Calculated properties

rev-vdW-DF2 run on (101)-oriented alpha-cristobalite SiO₂ with 4.9 Q3 Si-OH surface sites per nm², band of the rock of CH3 bonded to N (mixed with the antisymmetric deformation of CH3 bonded to N; the highest in wavenumber of 3 such; 2 modes per cell) at the reacting site before the step O-Hf(C5H5)(NMe2)2* → O-HfH(C5H5)(NMe2)* + MeN=CH2 (earlier: HfCp(NMe2)3 binds at O-H and loses NMe2 as HNMe2), 1.6 nm² cell (remark: not checked against measurements) finished: infrared intensity (per cell, field normal to the surface) = 3.0 km/mol
DFT-PBEsol run on H-covered Si(110), band of the Si-H stretch of SiH bonded to three Si (2 modes per cell) at the reacting site before the step H* + H* → H2(g) (at two bonded surface atoms (Si-H and Si-H)), 1.3 nm² cell (remark: not checked against measurements) finished: infrared intensity (per cell, field normal to the surface) = 16 km/mol
DFT-PBEsol run on β-Si₃N₄(0001) with surface densities of 6.0 nm⁻² for NH₂ and 6.0 nm⁻² for NH, band of the symmetric N-C stretch of CH3 bonded to N (mixed with the rock of CH3 bonded to N; one mode per cell) at the reacting site after the step N-H* + SiMe3(NMe2) → N-SiMe2(NMe2)* + CH4, 1.5 nm² cell (remark: not checked against measurements; the product may have lower forms) finished: infrared intensity (per cell, field normal to the surface) = 18 km/mol